Simulation summary

Calculations on SnPb in No. 166 (-1% uniaxial strain along [1-100]) with PET-OMat-S (machine-learned potential) (remark: without LO-TO splitting) yield a highest phonon wavenumber at q = 0 (without LO–TO splitting) of 156 cm-1.
With MS2, we obtain for beta-cristobalite SiO2 in I-42d (+1.6% biaxial strain in the (001) plane) a total energy per atom referenced to zero strain of 0.972 meV per atom and a half-trace of the in-plane stress tensor (compression negative) of 0.697 GPa.
With HISS, we obtain for SnIn$_2$Ag$_2$Sb in No. 115 a mean density of states in a window of roughly ±0.2 eV centred on E$_F$ of 0.343 states/eV per atom.
Calculations on MgAl in Pm-3m with r2SCAN (remark: without LO-TO splitting) yield a highest phonon wavenumber at q = 0 (without LO–TO splitting) of 281 cm-1.
With PBEsol, we obtain for BiSnF$_5$ in No. 15 (remark: doubtful) a harmonic average of the effective mass of holes over crystal directions of 0.770 m₀.
With PBEsol+DMFT, we obtain for Cu$_2$TiY in No. 123 a largest persistent d-electron local moment in the paramagnet of 0.472 μB, a maximum equal-time d-shell moment of 1.721 μB and a QP mass enhancement of 1.235.
With PET-OMAD-S (machine-learned potential), we obtain for NbTa$_2$HfC$_4$ in No. 25 an E$_f$ of -0.78 eV/atom.
With TM, we obtain for Ag₂CdVTe₄ in #121 a mean density of states in a window of roughly ±0.2 eV centred on E$_F$ of 0.379 states/eV per atom, a near-E$_F$ spin polarization of 90.81 % and a highest spin magnetic moment among all atomic sites of 1.298 μB.
Calculations on FeMn$_2$Si in No. 216 with HSE06 (remark: not the ground state; doubtful) yield a C$_{11}$ of -5.49 GPa, a C$_{12}$ of 96.60 GPa and a C$_{44}$ of -135.2 GPa.
Calculations on GaCuNiLa in No. 160 with HSE12s+SOC yield a mean density of states in a window of roughly ±0.2 eV centred on E$_F$ of 0.593 states/eV per atom and an average Fermi velocity of 4.578 10⁵ m/s.
Calculations on CaAg2SeTe in P3m1 with PET-OMAD-S (machine-learned potential) (remark: without LO-TO splitting) yield a highest phonon wavenumber at q = 0 (without LO–TO splitting) of 180 cm-1.
Calculations on SnCdN$_2$ in No. 122 (on the lattice of CdGeN2) with PBEsol (remark: without LO-TO splitting) yield a highest phonon wavenumber at q = 0 (without LO–TO splitting) of 795 cm-1.
Calculations on PtSnHfSe$_6$ in No. 146 (+2.4% biaxial strain in the (0001) plane, other dimensions held) with rVV10 (remark: doubtful: the gap is so narrow that the bands may be crossed or inverted) yield a computed lowest direct bandgap of 0.435 eV.
Calculations on AlTaC$_2$ in No. 123 with HISS+SOC yield an average volume per atom of 10.3 A^3/atom.
With r2SCAN, we obtain for In3GaN4 in Cm a polycrystalline P-wave velocity of 5.926 km/s, a shear sound speed (polycrystalline) of 3.114 km/s and a Debye temperature from elastic constants of 424.9 K.
With HISS+SOC, we obtain for Ru$_2$Ta in No. 194 an average volume per atom of 14.7 A^3/atom.